Computed values

Formula & Case & Theory & Remark & Activation barrier from the separately adsorbed reactants [eV] \\
\hline
the reaction Ir(EtCp)(cod)* + H* → Ir(cod)* + EtCpH* on Ir(211) & EtCpH: 1-ethylcyclopentadiene, cod: 1,5-cyclooctadiene & rev-vdW-DF2 & this method missed its lab check; an adsorbate's ring lies on the surface, and has nearly left its metal; the saddle is only one stage's, and another may be higher; the barrier may be far too high, as the path may not begin at the reactant's lowest pose; DFT didn't follow the whole path & 1.46 \\